Within r²SCAN+rVV10, Sc in place of Ti at the head-to-tail 90° domain wall on (101) in tetragonal PbTiO3 (charge -1, defect at (0.5, 0.5, 0.5) of the non-polar parent's cell, one defect per 89 Å² of wall) (remark: not checked against measurements; the periodic cell distorts the wall's potential step; uncorrected for its images' field, which can attract the wall; a lower bound) is found to have an overall energy barrier for the domain wall to pass the defect, easier direction of 0.178 eV and an overall activation energy for the domain wall to cross the defect, harder direction of 0.178 eV. a periodic anatase TiO$_{2}$/SiO$_{2}$ (001) heterostructure (alternating layers 1 and 1 cation planes thick, no external stress, I$\bar{4}$m2 structure, ideal anatase setting with a ≤ b) was studied in DFT-LDA (remark: the same calculation in PBEsol on the r2SCAN+rVV10 structure missed its lab check), where its electronic dielectric constant along a equals 4.91, its relative permittivity at optical frequencies for E ∥ b equals 4.91 and its high-frequency dielectric constant along c equals 5.17. Within vdW-DF2, NbCl$_{5}$ adsorbate on a clean RuAl(110) substrate (coverage 1.00 per nm², reacted: split into NbCl3 (on Al and Ru) and 2 × Cl (on Al and Ru), 2 Nb-Cl bonds opened) (remark: the same calculation in r2SCAN+rVV10 missed its lab check; other products may be lower) is found to have a reactive chemisorption energy, gas-phase reference (negative = exothermic) of -2.82 eV. Si_Nb at the 1/2⟨111⟩ screw dislocation in Nb [Im$\bar{3}$m, cubic] (slip vector 1/2⟨111⟩, line sense along ⟨111⟩, one defect per 8.5 Å of dislocation length) was studied in DFT (PBEsol), where its nearest-neighbor distance of Si at the dislocation core equals 2.68 Å, its Löwdin charge on Si at the dislocation core equals -0.36 e, its distance of the lowest-energy site from the dislocation core centre equals 3.3 Å and its percentage excess in Voronoi volume at its preferred site in the pristine core equals 0.8 %. Interstitial H in β-Si3N4 [P63/m] (charge -1, atom: Si with 1 H at 1.59 Å and 4 N at 1.74 to 1.85 Å, 1.6 Å from the defect) was studied in r²SCAN ΔSCF (remark: such values missed their lab check; the frozen core may make Si's shifts 10 to 20% too large), where its ΔE$_{B}$(Si 2p) relative to the perfect crystal equals -1.05 eV, its initial-state contribution to the Si 2p core-level shift relative to the perfect crystal equals -0.89 eV and its final-state contribution to the Si 2p core-level shift relative to the perfect crystal equals -0.16 eV. Within DD-PBE0 on HSE06 geometries, the vacancy-H pair (V$_\text{Sn}$–H$_\text{i}$) in rutile SnO$_{2}$ (charge -2, spin 1/2, about C1 symmetry, nucleus: Sn with 6 O at 2.06 to 2.08 Å, 3.58 Å from the atom with the most spin) is found to have a net spin within the atom's Voronoi cell of -0.001 electrons. Within r²SCAN+rVV10//rev-vdW-DF2, the reaction NH3* + O* → NH2* + OH* on Al-terminated γ-TiAl(110) (remark: not checked against measurements; the slab's lower magnetic state isn't used) is found to have a ΔE$_{r}$ (each adsorbed species calculated separately) of 0.69 eV. the Ge–Rh pair (neutral atoms, isolated) (lowest electronic state found, interaction energy divided by the bare nuclear Coulomb repulsion) was studied in scalar-relativistic r²SCAN (remark: not checked against measurements), where its screening function φ(1.3 Å) equals 0.00219, its screening function φ(1.4 Å) equals 0.00134, its screening function φ(1.5 Å) equals 0.000748, its screening function φ(1.6 Å) equals 0.000338, its screening function φ(1.8 Å) equals -0.000132 and its screening function φ(2 Å) equals -0.000326. Within rev-vdW-DF2, Si(CH$_{3}$)(OC(CF$_{3}$)(CHC(CF$_{3}$)(O)))* → SiOC(CF$_{3}$)(CHC(CF$_{3}$)(O))* + CH$_{3}$* on Ir(111) (remark: this method missed its lab check) is found to have an E$_{a}$ from the adsorbed reactant of 1.27 eV. The Ge-vacancy pair (Ge$_\text{Si}$–V$_\text{Si}$) in diamond cubic Si (total spin moment of 0 μB in the +2 charge state and 1 μB in the +1 charge state) was studied in HSE06 + one-dimensional multiphonon theory (remark: such values missed their lab check badly, and real capture can be far faster), where its direct multiphonon hole capture cross-section at 300 K, charge state +1 equals 1.7e-16 cm², its direct multiphonon hole capture cross-section at 150 K, charge state +1 equals 6.9e-17 cm², its direct multiphonon hole capture cross-section at 450 K, charge state +1 equals 2.3e-16 cm², its direct multiphonon hole capture coefficient at 300 K for the defect in charge state +1 equals 2.7e-09 cm³/s and its local Arrhenius activation energy of the cross-section for capturing a hole at charge +1, near 300 K equals 0.02 eV. the isolated Al adatom on Ru(0001) at an A step (square microfacet) was studied in transition-state theory on RPBE with PBEsol's prefactor (remark: the same calculation in r2SCAN+rVV10 missed its lab check on barriers), where its single-path hop rate of a step-attached adatom along the step foot at 25 °C equals 160 s⁻¹, its single-path hop rate of a step-attached adatom along the step foot at 100 °C equals 22000 s⁻¹, its single-path hop rate of a step-attached adatom along the step foot at 250 °C equals 5.8e+06 s⁻¹ and its single-path hop rate of a step-attached adatom along the step foot at 400 °C equals 1.3e+08 s⁻¹. Within r²SCAN+rVV10, initially bare amorphous HfO2, after replacing 0.8 O per nm² by 2 F each (1.20 nm² cell) (remark: one patch of a glass that a learned potential made) is found to have a mean QTAIM (Bader) atomic charge of added F bonded to 1 Hf of -0.71 e and a mean F-Hf bond length for added F bonded to 1 Hf of 1.902 Å.